With r2SCAN meta-GGA, we obtain for LaZrNi8B2 in P6/mmm a La 5d PDOS at E_F (states/eV/La atom) of 0.27, a La 4f PDOS at E_F (states/eV/La atom) of 0.034, a Zr 4d PDOS at E_F (states/eV/Zr atom) of 0.70, a Ni 3d PDOS at E_F (states/eV/Ni atom) of 0.41 and a B 2p PDOS at E_F (states/eV/B atom) of 0.24. With r2SCAN meta-GGA, we obtain for Zr3Cu4Si6 in I4/mmm a Zr 4d PDOS at E_F (states/eV/Zr atom) of 0.42, a Cu 3d PDOS at E_F (states/eV/Cu atom) of 0.061 and a Si 3p PDOS at E_F (states/eV/Si atom) of 0.15.